First-principles data

formula; space group; system; method; remark; result
SrAuP; P-6m2; -; PBEsol; -; lowest optical phonon at the zone centre (negative if imaginary) 95.34 cm⁻¹
tetragonal SrFeRhAs2; I-4m2; -; r2SCAN; -; "lattice constant a 3.992 Å; lattice constant c 12.00 Å; density 6.878 g/cm³; mean distance to the nearest neighbour 2.560 Å; shortest distance between two atoms 2.374 Å"
ordered Ba0.5Sr0.5; -; (001)-oriented slab, thickness of about 10 Å, with substitution of the outermost Sr by Eu; HSE06; -; net magnetic moment 1.9 μB per atom
tetragonal BaHgAsF; P4/nmm; (100) surface, 4.4 Å slab; HSE06; -; calculated band gap 1.1 eV
rhombohedral AgCuF6; R-3; substitutional Zn on the Cu site, 1 in every 4 substituted; r2SCAN; doubtful: two programs disagree under PBEsol; substitution energy -1.0 eV
orthorhombic Rh3Ni; Pmmm; (110) surface, 8.6 Å slab; HSE06; -; density of states within about 0.2 eV of the Fermi level 0.878 states/eV per atom
orthorhombic Ba2MgBi2; Cmc21; -; HSEsol; -; mean electron effective mass 0.11 electron masses
rhombohedral Ti3Nb2Al2; R-3m; (0001) surface, 6.7 Å slab; LDA; -; surface energy 2.7 J/m²
tetragonal InBi3Te4; I4/mmm; -; r²SCAN+D4; -; formation energy -0.2 eV per atom
Ag2SnTe3; Cmc21; -; PET-OMat-S (machine-learned potential); -; formation energy -0.2 eV per atom
Co2S25; P1; middle pair; HSE06; doubtful; calculated widest gap near the Fermi level 1.101 eV
orthorhombic Al3B2As5; Imm2; (100) surface, 3.7 Å slab; PET-OMat-S+D3(BJ) (machine-learned potential); -; surface energy 0.8 J/m²
TaVSn2Se8; P-1; -; HSE06+D3(BJ); -; "spin polarisation near the Fermi level -7.99 %; largest spin moment on one atom 1.881 μB"
V3Ni; Pm-3n; -; BLYP; -; density of states within about 0.4 eV of the Fermi level 1.337 states/eV per atom
monoclinic Ca2CuF8; C2/m; -; PBEsol; -; volume 13 Å³ per atom
tetragonal NaBTiO4; I-4; (100) surface, 7.4 Å slab; PBEsol; -; electron affinity 4.2 eV